When NbVW (P-3m1) is calculated with DFT (r2SCAN), the near-Fermi-level density of states (DOS, window half-width ≈ 0.2 eV) is 1.107 states/eV per atom.
When AuCsTe3 (C2/c) is calculated with DFT (r2SCAN), the E_form is -0.53 eV atom⁻¹.
We ran DFT (r2SCAN) on HfN6Nb2Ti3 (P312) (lattice fixed to that of HfNb2Mo3N6) and found that its ρph(300 K) in the ab plane is 29.85 μΩ cm, its phonon-limited resistivity along the c axis at 300 K is 76.14 μΩ cm, its λe-ph is 0.650 and its average distance an electron travels between collisions at 300 K is 2.942 nm.
We ran DFT-PBEsol on BaCaAuGa (R3m) and found that its bulk resistivity × MFP, basal plane is 22.22 10⁻¹⁶ Ω m², its c-axis resistivity–mean free path product is 34.44 10⁻¹⁶ Ω m², its ν_VRH is 0.273, its polycrystalline longitudinal sound velocity is 2.554 km/s, its transverse sound velocity vt of the polycrystalline aggregate is 1.426 km/s and its Debye temperature derived from elastic moduli is 147.8 K.
We ran DFT-PBEsol on CdPb3Se3Te (R3m) and found that its elastic stiffness c13 is 43.65 GPa, its elastic stiffness c33 is 76.05 GPa, its elastic stiffness c44 is 30.49 GPa, its ν_VRH is 0.323, its polycrystalline longitudinal sound velocity is 3.216 km/s and its transverse sound velocity vt of the polycrystalline aggregate is 1.646 km/s.
We ran PBEsol+SOC on Al2Fe3Ga (P4/mmm) and found that its net spin moment is 0.34 μB per atom.
We ran DFT-PBEsol on Sr2TiNbO6 (I4/m) (on the lattice of Sr2AlNbO6) and found that its mean NN distance is 2.066 Å and its mean distance d_avg of the 6 nearest atoms from the Ti site is 1.936 Å.
When Ge2SSeSnTe (Cm) is calculated with hybrid DFT (HSE06) (remark: doubtful: it relaxed to a cell whose proportions differ from the given one's by over 8%), the E_form is -0.19 eV atom⁻¹.
When AsAuCa (P63mc) is calculated with DFT-PBEsol, the elastic stiffness c44 is 28.31 GPa, the ν_VRH is 0.280, the polycrystalline longitudinal sound velocity is 3.693 km/s, the transverse sound velocity vt of the polycrystalline aggregate is 2.043 km/s and the Debye temperature derived from elastic moduli is 242.9 K.
We ran r²SCAN+rVV10 on 1T-PdSe2 and found that its volumetric mass density is 7.355 g cm⁻³, its mean NN distance is 2.523 Å, its a is 3.750 Å, its lattice parameter c is 4.901 Å and its mean distance d_avg of the 3 nearest atoms from the Se site is 2.523 Å. When PdSe2 (distorted pyrite-type orthorhombic, Pbca) is measured, the density is 6.77 g/cm³.
When SSeZr3 (Cmcm) is calculated with r²SCAN+D3(BJ), the average volume per atom is 20.3 A^3/atom.
We ran DFT-PBEsol on ilmenite-type LiTaO3 (R-3) and found that its E_form is -2.72 eV atom⁻¹. Measurements on LiTaO3 (hexagonal, R3c) find a formation enthalpy of -1419.2 kJ/mol (298 K).